- Hf$_2$AlN MAX phase, N$_\text{i}^{0}$ defect, 32-atom cell: DFT-PBEsol N(E) within ~0.4 eV of E$_F$ 0.355 states/eV per atom
- Cu$_3$Sn [P6$_3$/mmc], Au$_\text{Sn}$ defect, 1 in 6: optB86b-vdW N(E) within ~0.4 eV of E$_F$ 0.291 states/eV per atom
- Mg$_5$Pd$_6$Sn [P2/m], Zn$_\text{Pd}$ defect (next to 7 Mg, 6 Pd and 1 Sn), 1 in 12: DFT-HSE06 N(E) within ~0.4 eV of E$_F$ 0.292 states/eV per atom
- GeSiC [P1], As$_\text{Ge}$ defect (site 3 of 4), 1 in 8: MS1 N(E) within ~0.4 eV of E$_F$ 0.161 states/eV per atom
- Hf2NbC3 [P-3m1], neutral C vacancy (next to 3 Hf and 3 Nb), 24-atom cell: LAK N(E) within ~0.4 eV of E$_F$ 0.234 states/eV per atom
- PdNi$_3$Ga$_3$Al [R3], Ga$_\text{Pd}^{0}$ defect, 32-atom cell: DFT-r2SCAN N(E) within ~0.4 eV of E$_F$ 0.227 states/eV per atom
- Fr5PtPoO2 [P4/mmm], neutral O vacancy, 36-atom cell: OFR2 (remark: doubtful: the average over energy may be far from the value at the Fermi level itself, and can even change the other way) N(E) within ~0.4 eV of E$_F$ 0.525 states/eV per atom
- Ba$_2$Au$_4$Zn$_3$Ga [P$\bar{4}$m2], Au$_\text{Zn}^{0}$ defect (5-fold site), 30-atom cell: DFT-r2SCAN N(E) within ~0.4 eV of E$_F$ 0.422 states/eV per atom
- Ca$_2$RhNiGe$_2$ [P$\bar{4}$m2], Fe$_\text{Rh}$ defect, 1 in 4: DFT-HSE06 N(E) within ~0.4 eV of E$_F$ 0.401 states/eV per atom, spin polarisation near the Fermi level 9.64 %, M$_{tot}$ per cell 5.784 Bohr magnetons, maximum local spin moment 2.904 Bohr magnetons
- 2H-tantalum diselenide, O$_\text{Se}$ defect, 1 in 16: DFT (LDA) (remark: doubtful: the cells may differ in a second way, such as a distortion that only some of them made, so their differences needn't come from the stated change) N(E) within ~0.4 eV of E$_F$ 0.635 states/eV per atom
- SrAuCuSi$_2$ [I$\bar{4}$m2], Zn$_\text{Cu}$ defect, 1 in 5: DFT-HSE06 N(E) within ~0.4 eV of E$_F$ 0.248 states/eV per atom
- NbC [Amm2]: DFT-PBEsol (remark: doubtful: it relaxed to a cell whose proportions differ from the given one's by over 8%) N(E) within ~0.4 eV of E$_F$ 0.750 states/eV per atom, G$_{VRH}$ 106.0 GPa, Young's modulus (Voigt–Reuss–Hill average) 283.3 GPa, Poisson's ratio (Voigt–Reuss–Hill average) 0.336, longitudinal wave velocity of the polycrystalline aggregate 7.473 km s⁻¹, polycrystalline shear wave velocity 3.714 km s⁻¹; vs observed: NbC (Fm-3m): shear modulus 167 GPa (average shear modulus), Young's modulus 580 GPa; NbC (cubic, Fm-3m): Poisson's ratio 0.22 (293 K)
- Pt$_3$SO$_3$ [R$\bar{3}$c]: DFT-r2SCAN (remark: doubtful) N(E) within ~0.4 eV of E$_F$ 0.810 states/eV per atom
- Ba2SrCa [Cm]: DFT-r2SCAN N(E) within ~0.4 eV of E$_F$ 1.379 states/eV per atom
- B20 PdAl, Sn$_\text{Pd}$ defect, 1 in 32: r²SCAN+rVV10 N(E) within ~0.4 eV of E$_F$ 0.154 states/eV per atom
- NbMn2 [P63/mmc]: DFT-r2SCAN N(E) within ~0.4 eV of E$_F$ 1.377 states/eV per atom
- Y$_2$IrGa$_3$ [P6$_3$/mmc]: HISS N(E) within ~0.4 eV of E$_F$ 0.181 states/eV per atom
- TaWS3Se [Pm], Te substituting for S (site 6 of 6), 1 in 12: r²SCAN+D3(BJ) (remark: doubtful: the cells may differ in a second way, such as a distortion that only some of them made, so their differences needn't come from the stated change) N(E) within ~0.4 eV of E$_F$ 0.394 states/eV per atom
- MoPtNi$_2$ [Pnma], Mo$_\text{Ni}^{0}$ defect (site 2 of 2), 32-atom cell: DFT-HSE06 N(E) within ~0.4 eV of E$_F$ 0.493 states/eV per atom
- K$_2$NaCdF$_6$ [I4/m], V$_\text{F}^{0}$ defect (2-fold site), 30-atom cell: DFT-HSE06 (remark: doubtful: the average over energy may be far from the value at the Fermi level itself, and can even change the other way) N(E) within ~0.4 eV of E$_F$ 0.433 states/eV per atom
- Ti3C [Immm]: MS0 N(E) within ~0.4 eV of E$_F$ 0.835 states/eV per atom
- Mn2Ni3Ge [R-3m], neutral Ge vacancy, 24-atom cell: DFT-HSE06 N(E) within ~0.4 eV of E$_F$ 0.289 states/eV per atom, spin polarisation near the Fermi level -19.18 %, M$_{tot}$ per cell 41.15 Bohr magnetons, maximum local spin moment 4.269 Bohr magnetons
- Ti$_2$Ir$_5$Rh [I4/mmm]: DFT (LDA) N(E) within ~0.4 eV of E$_F$ 0.779 states/eV per atom
- Ru$_2$Co$_3$Ni [Pm]: DFT-r2SCAN N(E) within ~0.4 eV of E$_F$ 1.017 states/eV per atom, spin polarisation near the Fermi level -27.23 %, maximum local spin moment 1.984 Bohr magnetons